otherwise H-covered 4H-SiC(0001) with bilayer steps, reaction NH3(g) → NH2* + H* (dissociative adsorption; NH2 goes to the Si atom and H to the C atom) at an atom of a step's edge and a top atom bonded to it (bare C and bare Si), 2.62 nm² cell by r2SCAN+rVV10 → zero-point vibrational energy (ZPVE) correction to the barrier height, measured from the adsorbed state -0.15 eV, difference in zero-point energy between the transition state and the separated reactants 0.00 eV, ZPE contribution to the adsorption energy of the precursor state before reaction 0.16 eV, ZPE correction to the reaction energy, separated reactants → product 0.09 eV
interstitial F at the Σ5 (210)[001] symmetric tilt grain boundary in L12 Al3Sc, most stable interstitial site, one solute atom per 1.12 nm² by DFT (r2SCAN) (remark: not checked against measurements) → energy change on segregation from an interstitial site in bulk Al<sub>3</sub>Sc (negative if energetically favourable) -1.07 eV
Al<sub>7</sub>BN<sub>8</sub> [Cm], Ta<sub>Al</sub>, chemically ordered alloy, 4b position with a first shell of 4 N at a mean radius of 1.90 Å, each μ fixed at its elemental-phase value by hybrid DFT (HSE06) (remark: a hybrid suits this metal reservoir poorly; not checked against measurements) → ΔE<sub>f</sub>(q = -3) with the Fermi energy at the VBM 17.51 eV
amorphous In-Ga-Zn-O (In:Ga:Zn = 5:1:3), O atom (bonded to 2 In and 2 Zn; 3.32 Å from the defect) at an O vacancy (charge +2; the missing O was bonded to 1 Ga and 2 Zn; nearest metals Zn at 2.4 Å, Ga at 2.5 Å, Zn at 2.7 Å, Zn at 3.0 Å and Zn at 3.4 Å) by DFT (r2SCAN) (remark: not checked against measurements; a learned potential made the glass; includes a lasting rearrangement of the glass; without the cell's charged background, about 0.2 eV higher per unit of positive charge; with the core hole its sign may differ) → initial-state O 1s binding energy relative to the average for oxygen in the defect-free film 0.54 eV, initial-state ΔBE(O 1s) vs. the same atom without the defect 0.29 eV
low-density amorphous InGaZnO<sub>4</sub> (5.24 g/cm³), O atom (bonded to 1 In, 1 Ga and 1 Zn; 2.94 Å from the defect) at an O vacancy holding one H (charge +1; as H on metal; the missing O was bonded to 1 In, 1 Ga and 1 Zn; nearest metals Zn at 1.9 Å, In at 2.2 Å, Zn at 2.7 Å, Ga at 2.9 Å and In at 3.2 Å) by DFT (r2SCAN) (remark: such values missed their lab check; a learned potential made the glass) → ¹⁷O QCC (C_Q) 5.71 MHz, asymmetry parameter η of the electric field gradient tensor 0.24
vacancy on the O sublattice at the 180° ferroelectric domain wall on (010) in polar orthorhombic (Pca2₁) HfO<sub>2</sub>, tetragonal order parameter of opposite sign on the two sides, polar layers in registry, local Pbca stacking, charge q = +1, defect at (0.25, 0.25, 0.25) referred to the nonpolar parent cell, O site (CN 4), 53 Å² of wall per defect, wall moves by O shifting across the cation plane by r2SCAN+rVV10 (remark: not checked against measurements) → total barrier to moving the same area of domain wall with no defect present 0.826 eV
wurtzite ZnO with Na on 4.17% of the cation sites and Y on 4.17% of the cation sites, stress-free, one quasi-random Zn44Na2Y2O48 cell by hybrid DFT (HSE06) (remark: the same calculation in r2SCAN+rVV10 missed its lab check) → electronic dielectric constant in the basal plane 3.66, high-frequency relative permittivity ε<sub>∞</sub> along c 3.71
pair of neutral La and Hg atoms in vacuum, lowest-lying state found, unrestricted orbitals by scalar-relativistic r2SCAN → ⟨S²⟩(R = 1.5 Å) 0.76, ⟨S²⟩(R = 1.6 Å) 0.76, ⟨S²⟩(R = 1.8 Å) 3.76, ⟨S²⟩(R = 2 Å) 3.76, ⟨S²⟩(R = 2.2 Å) 3.76, ⟨S²⟩(R = 2.4 Å) 3.76
antiparallel bilayer of GaS in AbbA BaaB stacking, sites labeled bottom to top, uppercase for anions and lowercase for cations by r2SCAN+rVV10 → vdW gap d<sub>vdW</sub> (atomic plane to atomic plane) 3.202 angstrom, rigid-layer shear (C) mode frequency 15.9 1/cm, LB mode frequency (rigid-layer approximation) 31.1 1/cm
V_O in a Ti<sub>3</sub>AlC(001)/m-HfO<sub>2</sub>(001)/Ti<sub>3</sub>AlC(001) stack, 3-fold Hf-coordinated site in m-HfO<sub>2</sub>, 4.9 Å from the electrode's outermost plane at interface 2, 7.5×10¹³ cm⁻² by hybrid DFT (HSE06) (remark: one site in one model; includes a false magnetism of the electrode) → charge state of the defect when the electrode sets the Fermi level 0.00 e, Bader electron transfer from the defect to the electrode 0.01, shortest distance across the vacancy, Hf-Hf 3.33 angstrom
RhAl [Pm-3m], N trapped at a vacancy of Rh, N next to 4 Al and 1 Rh by r2SCAN+rVV10 on rescaled r2SCAN geometries (remark: not checked against measurements) → interstitial N–vacancy binding energy without zero-point correction (positive = attractive) 2.45 eV, vacancy trap binding energy for the nitrogen interstitial (attraction positive, r2SCAN ZPVE included) 2.45 eV
Si substituting for Ni at the coincidence interface of Si-terminated NiSi2(111) with Si-terminated 3C-SiC(111), Γ = 1/1.13 nm⁻² (antisite atoms), 9:13 surface-cell registry, azimuthal rotation 13.9°, SiC strained 2.9% and 2.9% by DFT (PBEsol) (remark: not checked against measurements; an idealized interface, with no sites tried inside the SiC) → energy change on moving the solute from a substitutional site in bulk NiSi<sub>2</sub> to the most stable segregation site -0.26 eV
diamond-cubic Ge [Fd-3m], As on Ge's site next to B on Ge's site, in its lowest form at each charge by hybrid DFT (HSE06) → lowest principal elastic dipole moment at charge 0 (positive sign: defect expands the lattice) -10.2 eV, intermediate eigenvalue of the elastic dipole tensor in charge state 0 (positive for lattice expansion) -10.2 eV, highest principal component of the elastic dipole tensor, P<sub>max</sub> (charge state 0, positive for expansion of the host) -9.9 eV
the aqueous cleavage of the Si-O bond of Si(OSiH3)F2-OSiH3 (a cluster model of SiO2) by water (helped by HF), 3 further explicit waters, etchant at 1 mol/L, associative path by LC-ωPBE-D3(BJ)/SMD//B3LYP-D4 (remark: this method missed its lab check) → complexation free energy at 25 °C (reactant complex minus separated reactants) 36.8 kJ/mol, ΔG‡(TS1) vs. separated reactants (Si–O formation, 25 °C) 52.0 kJ/mol, free energy of intermediate 1 (adduct) at 25 °C with respect to the separated reactants 40.9 kJ/mol, G(TS2, 2 H transfers) − G(separated reactants) at 25 °C 58.0 kJ/mol, second-intermediate free energy referenced to the free reactants (adduct, 25 °C) 43.5 kJ/mol, Gibbs energy of the third reaction intermediate (adduct) minus the summed Gibbs energies of the individual reactants at 25 °C 58.4 kJ/mol
gaseous IrBr(CO)2, name: bromodicarbonyliridium by ωB97M-V without VV10//ωB97X-D3(BJ) → permanent dipole moment (PDM) 1.23 D
gaseous NHBr, name: bromohydridonitrogen by binary-encounter-Bethe (BEB) theory on Hartree-Fock orbitals with an ωB97M-V threshold (remark: not checked against measurements) → maximum total electron-impact ionization cross section 5.84 Å², electron energy at which the ionization cross section peaks 71 eV
amorphous WO3 with 4.1 OH per nm² (a model of tungsten's native oxide), carrying the product of Mo(CO)6 → Mo(CO)5* + CO, reaction Mo(CO)5* + H2 → Mo(CO)4(H2)* + CO, lateral cell area: 1.46 nm² by r2SCAN+rVV10 (remark: not checked against measurements; one patch of a glass that a learned potential made; the ligand could probably leave far faster unaided; the precursor's own reaction is doubtful; the reference surface relaxed to a lower form; the saddle may be that of another motion) → ΔE<sub>TS</sub> (vs. separated reactants) 1.21 eV
pristine ruthenium (0001) substrate, Ti atom (bonded to 4 N, and to Ru of the surface) of intact adsorbed Ti(NMe2)4, coverage 0.99 × 10¹⁴ cm⁻² by r2SCAN ΔSCF on r2SCAN+rVV10 geometries (remark: not checked against measurements; less sure for a transition metal in a compound) → core-level Ti 2p3/2 binding-energy shift (relative to Ti bonded to 4 N in gaseous Ti(NMe2)4, after adding the adsorbate-free surface's work function) -0.52 eV, initial-state part of the Ti 2p3/2 shift (relative to Ti bonded to 4 N in gaseous Ti(NMe2)4, after adding the adsorbate-free surface's work function) 2.29 eV, final-state (screening) part of the Ti 2p3/2 shift (relative to Ti bonded to 4 N in gaseous Ti(NMe2)4, after adding the adsorbate-free surface's work function) -2.81 eV
monoclinic ZrO2 [P21/c], As on O's site, charge 0, spin 1/2, on the O site with 3 Zr at a mean 2.09 Å, about C1 symmetry, nucleus: Zr with 6 O at 2.07 to 2.29 Å and 1 As at 2.53 Å, 2.53 Å from the atom with the most spin by PBEsol on HSE06 geometries (remark: this charge is never the stable one; the isotropic part is numerically unsure by about 3 MHz; the isotropic part lacks core polarization) → ⁹¹Zr Fermi contact term A<sub>iso</sub> -45.3 MHz
Ir(MeCp)(chd) adsorbed on Ir(111) precovered with 3.7 NH per nm², 1.61 nm² cell, chd: 1,3-cyclohexadiene by rev-vdW-DF2 (remark: the search may have missed a lower arrangement of the layer) → maximum Ir-C bond length within the adsorbate 2.27 angstrom, longest C-C bond length in the adsorbate 1.53 angstrom
c-Si, V<sub>Si</sub>-Al<sub>Si</sub> pair, net magnetization 2 μB (q = -1), 1 μB (q = -2) by HISS (remark: the spin is unsure; it has rearranged away from the named sites; such values missed their lab check) → vertical photoionisation energy for electron release from charge state -2 0.38 eV, vertical emission energy for radiative capture of a hole by the defect in charge state -2 1.04 eV
MoSi<sub>2</sub> [I4/mmm], Li diffusing by the vacancy mechanism, on the Si sublattice, in a pair with one Si vacancy by RPBE on r2SCAN geometries (remark: not checked against measurements; activation energies built on it missed their lab check) → migration barrier within the (001) plane 0.40 eV, upper-bound activation energy for migration in three dimensions 1.77 eV, E<sub>saddle</sub>,max (solute hops) − E<sub>min</sub> (solute–vacancy pair) 0.10 eV
reaction TaH2Cp2* → TaH2(Cp)* + (Cp)* on Si-terminated TaSi2(10-12) by harmonic transition-state theory on rev-vdW-DF2 (remark: this method missed its lab check on barriers; the surface itself rearranges; the barrier may be far too high, as the path may not begin at the reactant's lowest pose) → log10 of the reverse rate constant in s⁻¹ at 300 °C, per site at unit coverages -5.2
self-trapped holes (a peroxide at charge +2) in amorphous In-Ga oxide (In:Ga = 2:1), charge +2, as a peroxide ion, with O bonded to In at 2.17 Å, In at 2.24 Å, In at 2.30 Å, and O bonded to Ga at 1.85 Å by DFT (r2SCAN) (remark: a learned potential made the glass) → r(O–O) 1.471 angstrom, harmonic frequency of the defect's highest localized mode with the host clamped 897 1/cm, mean atoms-in-molecules (AIM) charge of that oxygen -0.68 e
amorphous In-Ga-Zn-O (In:Ga:Zn = 1:3:6), In atom (neighbours O at 2.06, 2.11, 2.13, 2.18 and 2.22 Å; nearest metal Zn at 2.99 Å; 3.53 Å from the defect) at an O vacancy (charge +1; the missing O was bonded to 3 In and 1 Zn; nearest metals In at 2.3 Å, Zn at 2.5 Å, In at 2.5 Å, In at 2.6 Å and In at 3.0 Å) by DFT (r2SCAN) (remark: a learned potential made the glass; it may ionize in a larger cell; this form is never the stable one in HSE06) → s contribution to the local spin moment in the PAW sphere 0.004 electrons, α minus β p-electron population in the atom's PAW sphere 0.000 electrons, d-orbital spin population in the atom's PAW sphere 0.000 electrons
gaseous Rh(O2CH)2⁺, singlet, cation of: bis(formato)rhodium by r2SCAN-D4//ωB97X-D3(BJ) (remark: a ground state's spin is unsure) → relative electronic energy of the triplet (singlet = 0) -0.16 eV
wurtzite AlN alloyed with Yb at 33.3% of the cation sites, zero stress, single Al<sub>32</sub>Yb<sub>16</sub>N<sub>48</sub> SQS, monodomain state by r2SCAN+rVV10 (remark: not checked against measurements) → C11 276 GPa, C12 139 GPa, C13 127 GPa, C33 227 GPa, C44 86 GPa
aqueous half-reaction [VOF2(OH)(H2O)2] + H⁺ + e⁻ ⇌ [VOF2(H2O)3] by PBE0-D3(BJ)/SMD//B3LYP-D4 with no outer waters (remark: the same calculation in ωB97M-V/SMD missed its lab check; the method's mean absolute error on like measurements is 0.38 V) → E° vs SHE 0.98 V
Al<sub>2</sub>O<sub>3</sub> layer on the (0001) surface of Al<sub>0.25</sub>Ga<sub>0.75</sub>N, N atom (bonded to 3 Ga at 1.87 to 1.98 Å and 1 Al at 1.94 Å; 3.2 Å from the defect's centre; 6.1 Å into the Al0.25Ga0.75N from the interface at the N face (000-1) of Al0.25Ga0.75N) at an N vacancy (charge +3; 6.1 Å into the Al0.25Ga0.75N from the interface at the N face (000-1) of Al0.25Ga0.75N) in a stack by HSE06 ΔSCF (remark: atoms' shifts narrowly missed their lab check; one small model of the interface; the glass has partly ordered) → defect-induced shift in the N 1s binding energy of the same atom 1.38 eV
bond scission of adsorbed CF<sub>2</sub>O that gives CFO* and F* on cobalt (0001) by r2SCAN+rVV10//rev-vdW-DF2 (remark: the same calculation in rev-vdW-DF2 missed its lab check) → activation energy (E<sub>a</sub>) relative to the adsorbed reactant state 0.04 eV, E<sub>TS</sub> − E(gas-phase reactant) -0.56 eV
Hf-alloyed anatase TiO<sub>2</sub> with 1 Hf on the Ti sublattice per 8 formula units, (101) layer, 0% equibiaxial strain, P-42m monodomain, undistorted anatase axes, constant-strain conditions at 0 K by DFT-LDA (remark: the same calculation in r2SCAN+rVV10 missed its lab check) → mean static relative permittivity 48.4, out-of-plane static dielectric constant 55.6, static relative permittivity along the a axis 60.4, b-axis static dielectric constant 60.3, ε<sub>c</sub>(0) 24.6
tetragonal P4mm PbTiO<sub>3</sub>(001) ferroelectric capacitor with Pd(001) electrodes under short-circuit boundary conditions, 17 cation planes thick, ending in PbO, fcc Pd strained to fit the film, abrupt single-domain model, at the interface that the polarization points toward by r2SCAN+rVV10 (remark: not checked against measurements) → interlayer spacing between the last cation layer of the film and the first electrode layer 2.50 angstrom, rumpling of the electrode's first atomic plane 0.19 angstrom, areal charge density σ of the nearer electrode half from Bader analysis -1.56 e/nm², average atoms-in-molecules (AIM) charge q(O) of the film's outermost oxygen -1.16 e, largest outward offset of the film's O from its terminal cation layer -0.40 angstrom